Task: estimate the hybrid DFT (HSE06) result for an O vacancy with added 2 H near the interface of amorphous ZrO2 on amorphous Al2O3 (0.1 Å into the amorphous Al2O3 from interface 1) (remark: one site in one model; a metastable level; a nearby site is lower; a lower state of another sort isn't counted; this method missed its lab check).
Answer: trap energy E_T − E_V for the +2/+1 transition, with respect to the a-ZrO2 valence band 4.38 eV

Task: estimate the RPBE result for Ru substituting for Ni at the coincidence interface of Si-terminated NiSi2(111) with O-terminated α-quartz SiO2(0001) (Γ = 1/0.88 atoms/nm², 7:4 interface supercell, twisted by 19.1°, SiO2 lattice strained 2.4% and 2.4%) (remark: not checked against measurements; an idealized interface, with no sites tried inside the SiO2; the partner has distorted).
Answer: min E_seg vs. substitutional solute in bulk NiSi2 (E_seg < 0: segregation favored) -0.01 eV

Q: What does r²SCAN+rVV10 give for the band of the rock of CH3 bonded to C (mixed with the rock of CH3 bonded to N; C-C stretch of CH3 bonded to C; the highest in wavenumber of 3 such; 5 modes per cell) at the reacting site after the step Hf(NEtMe)4 → Hf(NEtMe)3* + NEtMe* on adsorbate-free Ge(100) with tilted dimers in a p(2×2) arrangement (1.3 nm² surface cell) (remark: the product may have lower forms)?
A: The harmonic vibrational frequency of the band's lowest mode is 1056 cm-1, the max. harmonic freq. in the band is 1092 cm-1, the ω_harm for an E-field along the surface normal is 1072 cm-1 and the harmonic wavenumber for an electric field parallel to the surface is 1063 cm-1.

Task: estimate the DFT (r2SCAN) result for a Si dangling bond (backed by two O and one Si) with added Cl near the interface of SiO2 on Si(111) (distance from interface 1 into the amorphous SiO2: 1.4 Å) (remark: one site in one model; shallow levels aren't counted; a lower structure may be missing).
Answer: q for all E_F within the Si band gap 0.00 e

Task: estimate the LAK on r²SCAN geometries result for an O atom (bonded to 3 In and 1 Ga; 2.91 Å from the defect) at an O vacancy (charge 0; the missing O was bonded to 1 In and 2 Ga; nearest metals In at 1.6 Å, Ga at 1.8 Å, Ga at 2.1 Å, In at 2.9 Å and In at 3.6 Å) in non-crystalline In–Ga–Zn oxide with [In]:[Ga]:[Zn] = 2:3:1 (remark: such values missed their lab check; a learned potential made the glass).
Answer: ¹⁷O NMR quadrupolar coupling parameter C_Q 1.70 MHz

Q: What does HSE06 ΔSCF on r²SCAN+rVV10 geometries give for a C atom (in C5HF6O2; bonded to O and 2 C; one of 2 alike) of reacted hexafluoroacetylacetone (enol) (split into C5HF6O2 (on Ti) and H (on O)) on bare anatase TiO2(101) (coverage 0.86 per nm²) (remark: not checked against measurements; other products may be lower; less sure, as electrons probably drifted into a level that the hole pulls down)?
A: The core-level C 1s binding-energy shift (relative to C bonded to O and 2 C in gaseous Hhfac, a mean over 2 such atoms) is -1.44 eV.

Task: estimate the DFT (r2SCAN) result for F on C's site next to vanadium (V, which isn't a vacancy) on Si's site in 4H-SiC in P63mc (4H polytype, charge +2, C1 symmetry, atom: the defect's F, with 2 Si and 1 V as neighbours).
Answer: on-site force constant along the stiffest axis (all other atoms fixed) 10.3 eV/Å², on-site IFC (intermediate axis, other atoms fixed) 3.94 eV/Å² and smallest eigenvalue of the on-site force-constant matrix with all other atoms held fixed 2.71 eV/Å²

Task: estimate the HISS result for the O_i defect in wurtzite aluminum nitride (total magnetization (μB): 0 for q = 0, 1 for q = -1) (remark: one charge is never the lowest (negative U); such values missed their lab check).
Answer: vertical optical transition energy for electron ionization at q = -1 5.26 eV and vertical emission energy for radiative capture of a hole by the defect in charge state -1 1.36 eV

Task: estimate the optB88-vdW//rev-vdW-DF2 result for the reaction Co(CH3NC(CH3)NCH2)(Me-amd)* → Co(Me-amd)* + CH3NC(CH3)NCH2* on Co/Si-terminated CoSi2(110) (Me-amd: N,N'-dimethylacetamidinate) (remark: this method puts whole depositions too far uphill).
Answer: ΔE_rxn (species adsorbed separately) -2.26 eV

Task: estimate the DFT-PBEsol result for the band of the O-H stretch of hydrogen-bonded OH bonded to Si (mixed with the O-H stretch of weakly hydrogen-bonded OH bonded to Hf and Si; the lower in wavenumber of 2 such; one mode per cell) at the reacting site after the step O-HfCl3* + HCOOH → O-HfCl2(O2CH)* + HCl (earlier: HfCl4 binds at O-H and loses Cl as HCl) on hydroxylated (101) face of α-cristobalite SiO2 with 4.9 OH nm⁻² present as single silanols (1.6 nm² surface cell) (remark: another conformer than in r2SCAN+rVV10; the product may have lower forms).
Answer: mean length of the bonds involved in the stretch 0.990 Å

Q: What does ωB97M-V/SMD//B3LYP-D4 give for the second transition state in the aqueous cleavage of the Si-Si bond of Si(OH)3-Si(GeH3)3 (a cluster model of SiGe) by OH⁻ (3 further explicit waters, etchant at 1 mol/L, associative path; at this point: Si-Si breaks)?
A: The Wiberg bond index of the Si–Si bond to the leaving group is 0.49, the IAO charge on the central Si atom is 1.73 e and the IAO-derived partial atomic charge on the Si being displaced is -0.28 e.

Task: estimate the LAK on r²SCAN geometries result for a Ga atom (bonded to 5 O; 3.66 Å from the defect) at an O vacancy (charge +2; the missing O was bonded to 2 In and 1 Zn; nearest metals In at 2.3 Å, Zn at 2.6 Å, Zn at 2.8 Å, In at 2.9 Å and Zn at 3.2 Å) in non-crystalline In–Ga–Zn oxide with [In]:[Ga]:[Zn] = 2:1:2 (remark: such values missed their lab check; a learned potential made the glass).
Answer: gallium-71 quadrupolar coupling C_Q -22.7 MHz